{"compound": "amorphous In-Ga-Zn-O (In:Ga:Zn = 2:1:3)", "system": "O atom (bonded to 2 In and 1 Zn; 3.58 Å from the defect) at an O vacancy (charge 0; the missing O was bonded to 2 In and 1 Zn; nearest metals In at 1.7 Å, In at 2.2 Å, Zn at 2.4 Å, In at 3.0 Å and In at 3.1 Å)", "method": "HSE06 on r2SCAN geometries", "remark": "such values missed their lab check; a learned potential made the glass", "¹⁷O quadrupole coupling constant (C_Q) [MHz]": 4.66}
{"compound": "monoclinic hafnium oxide", "space_group": "P2₁/c", "system": "substitutional titanium on the hafnium site adjacent to substitutional barium on the hafnium site, most stable geometry for each charge state", "method": "DFT (r2SCAN)", "remark": "not checked against measurements", "defect relaxation volume in charge state -2 at EF = E_VBM [Å³]": 19.3, "relaxation volume at charge -2, Fermi level at the bottom of the conduction band [Å³]": 17.6, "linear strain dependence of the formation energy under in-plane biaxial tension on (001), defect charge -2, Fermi level pinned at the valence band edge [meV/%]": -275, "strain derivative of the defect formation energy under uniaxial tension along [100], charge state -2, Fermi level at the VBM [meV/%]": -180}
{"compound": "ZnInGaO4", "space_group": "R3m", "system": "Pb on Ga's site, ordered model, charge +1, no free-carrier scattering, averaged over directions", "method": "HSE06 (partly with r2SCAN force constants) + T-matrix and Boltzmann transport", "remark": "the same calculation in r2SCAN missed its lab check on dopants that give free carriers; the defect's scattering is probably a little low; the real, disordered material conducts heat much less well", "critical defect concentration for a 10% drop in κL at room temperature [cm⁻³]": 2.7e+19, "critical defect concentration for a 50% drop in κL at room temperature [cm⁻³]": 5.9e+20}
{"compound": "[Pb(C₂O₄)(OH)(H₂O)]⁻ dissolved in water", "system": "distorted seesaw, singlet, ligand bound by 2 carboxyl O; ligand, in any protonation state: oxalate", "method": "B3LYP-D4/C-PCM with no outer waters", "max. harmonic vib. freq. [cm^-1]": 3820}
{"compound": "α-cristobalite SiO₂(101) slab terminated by 4.9 single Si–OH groups per nm² of surface", "system": "etch step (*O)SiF3 + HF(g) + H2O(g) → *OH + H2O(g) + SiF4(g) (HF breaking the last Si-O back bond, with H2O as the proton's relay), periodic slab with a lateral area of 1.63 nm²", "method": "HSE06-D3(BJ)//r2SCAN+rVV10", "remark": "not checked against measurements", "combined adsorption energy E_ads of both molecules in the pre-reaction complex (negative if favourable) [eV]": -1.30, "relative energy of the separated products (separated reactants = 0) [eV]": 0.09, "E(adsorbed products) − E(separated reactants) [eV]": -1.01, "total desorption energy of the two gaseous products [eV]": 1.11}
{"compound": "amorphous In-Ga-Zn-O (In:Ga:Zn = 3:2:1)", "system": "In atom (with a share of the trapped electrons; neighbours O at 2.16, 2.22, 2.22 and 2.29 Å; nearest metal Zn at 3.01 Å; 1.89 Å from the defect) at an O vacancy (charge 0; the missing O was bonded to 3 In and 1 Zn; nearest metals In at 1.9 Å, Zn at 1.9 Å, In at 2.1 Å, In at 3.2 Å and Zn at 3.5 Å)", "method": "DFT (r2SCAN)", "remark": "such values missed their lab check, which had only other elements; a learned potential made the glass; it may ionize in a larger cell", "¹¹⁵In NQCC (C_Q) [MHz]": 87, "EFG tensor asymmetry": 0.32}
{"compound": "amorphous In-Ga-Zn-O (In:Ga:Zn = 1:4:1)", "system": "Zn atom (bonded to 4 O; 3.65 Å from the defect) at an O vacancy holding two H (charge +2; as one H on metal and a hydroxyl; the missing O was bonded to 1 In, 1 Ga and 1 Zn; nearest metals Ga at 2.1 Å, Zn at 2.2 Å, In at 2.7 Å, Ga at 2.8 Å and Zn at 3.1 Å)", "method": "DFT (r2SCAN)", "remark": "such values missed their lab check; a learned potential made the glass", "⁶⁷Zn NMR quadrupolar coupling parameter C_Q [MHz]": 22.1, "EFG tensor asymmetry": 0.64}
{"compound": "bond scission N₂O(a) → NO(a) + N(a) on Mo(110) with an ethylbenzene adlayer of 1.7 molecules/nm²", "system": "1.75 nm² cell, PhEt: ethylbenzene", "method": "rev-vdW-DF2", "remark": "the search may have missed a lower arrangement of the layer", "N–N separation in the transition state of the bond undergoing scission [angstrom]": 1.78, "TS imaginary mode frequency with a frozen slab (absolute value) [cm^-1]": 370, "Bader charge on the adsorbate in the transition state (net) [e]": -1.81, "zero-point vibrational energy correction to the forward reaction barrier [eV]": -0.04}